Computed values

Calculations on strontium replacing aluminum in AlN (aluminium nitride) (charge +1, spin 1, about Cs symmetry, nucleus: Sr with 5 N at 2.28 to 2.90 Å, part of the defect, 2.3 Å from the atom with the most spin) with HSE06 (remark: the isotropic part lacks core polarization) yield an isotropic ⁸⁷Sr hyperfine coupling constant of -26.5 MHz and a ⁸⁷Sr anisotropic hyperfine coupling b (A∥ = a + 2b) of -6.19 MHz.
With HSE06-D3(BJ)//r²SCAN+rVV10, we obtain for the reaction SiH4(g) → SiH3* + H* (dissociative adsorption; SiH3 goes to the Ge atom and H to the B atom) at the two atoms of one dimer (bare Ge and bare B) on clean Ge(001)-2×1 (2.56 nm² cell) (remark: r2SCAN+rVV10 missed its lab check on barriers; a higher saddle may lie on the way; the saddle covers only a later part of the step; the saddle covers only part of the step) an activation energy of the reverse reaction of 1.22 eV.